Computed values

With PBEsol, we obtain for 4-atom Au cluster on clean Ge(100), p(2×2) asymmetric-dimer reconstruction (lowest form found, unreacted with the surface) (remark: the same calculation in r2SCAN+rVV10 missed its lab check; may include a change of the surface itself; rests on an intact structure that is metastable against reacting with the surface; the flat form isn't level) an energy gain per atom on clustering of isolated adatoms (positive if clustering is favorable) of 0.35 eV.

With B2GP-PLYP-D3(BJ)//ωB97X-D3(BJ), we obtain for the gas-phase ion-pair formation e⁻ + TaCl4(OMe) → TaCl4⁻ + OCH3⁺ (rearranged) + e⁻ (remark: not checked against measurements; a ground state's spin is unsure) a 0 K thermochemical threshold energy of 9.68 eV.